Compound, System, Theory, Remark, "Core-level O 1s binding energy (from the vacuum level of the adsorbate-free surface, calibrated to one measured line) [eV]", Core-level O 1s binding-energy shift (relative to the substrate's own line) [eV]
α-cristobalite SiO2 (101) with silanol number αOH = 4.9 nm⁻² (single silanols), "O atom (in C2H6GaO3; bonded to H and O; accepting 2 H bonds from O, donating an H bond to O) of the adsorbed product of the step O-GaMe2* + O3 → O-GaMe(CH2-OOOH)* (earlier: GaMe3 binds at O-H and loses Me as CH4), θ = 0.61 nm⁻²", HSE06 ΔSCF on r²SCAN+rVV10 geometries, "its lab check passed, but had no case like this; the product may have lower forms", 538.90, 0.94